Within r2SCAN on HSE06 geometries, Zr on Al's site next to Zr on Al's site in wurtzite AlN (P63mc) (charge +1, spin 1/2, about Cs symmetry, nucleus: Al with 4 N at 1.88 to 1.89 Å, 3.19 Å from the atom with the most spin, mean of 2 alike) (remark: the isotropic part lacks core polarization) is found to have an a_iso(²⁷Al) of 12.0 MHz and an axial part b of the aluminum-27 hyperfine interaction (A∥ = A_iso + 2b) of 0.70 MHz.